Calculated properties

Within rSCAN, an atomically thin sheet of GeBiSbS4 (remark: doubtful) is found to have an electron affinity of 6.08 eV.
An atomically thin sheet of MoSSe (two monolayers in the same orientation, sulfur above selenium) was studied in PBE+D3(BJ) (remark: doubtful), where its electron affinity equals 3.56 eV.
Within HSE06@PBE, an atomically thin sheet of bismuth trisulfide (bilayer, 0° twist, S over deeper-lying S) is found to have an electron affinity of 5.12 eV.
An atomically thin sheet of MoSTe (bilayer, 180° twist, S above a hollow site) was studied in DFT-r2SCAN (remark: doubtful), where its electron affinity equals 3.32 eV.